DFT results

| formula | space group | functional | computed band gap [eV] |
|---|---|---|---|
| K2AgBr7 | I4/mmm, no. 139 | DD-RSH-CAM | 1.39 |